According to LAK on r²SCAN geometries, an H atom (neighbours Zn at 1.58 Å (which has 2 O), Zn at 1.88 Å (4 O); nearest O at 2.47 and 2.62 Å) at an O vacancy with one H 2.3 Å away (charge 0; as H on metal; the missing O was bonded to 1 Ga and 2 Zn; the metals nearest to the vacant site are Ga at 1.6 Å, Zn at 2.0 Å, Zn at 2.7 Å, Ga at 3.0 Å and Ga at 3.7 Å) in a-InGaZnO₄ at a low density of 5.53 g/cm³ (remark: not checked against measurements; a learned potential made the glass; the structure isn't a minimum in HSE06; it may ionize in a larger cell; this form is never the stable one in HSE06) has an isotropic hyperfine constant A_iso of ¹H of 210 MHz, a ¹H HFCC (smallest-magnitude principal component) of 206 MHz, a principal ¹H hyperfine coupling constant of intermediate magnitude of 209 MHz and a strongest principal hyperfine coupling to the hydrogen-1 nucleus of 216 MHz.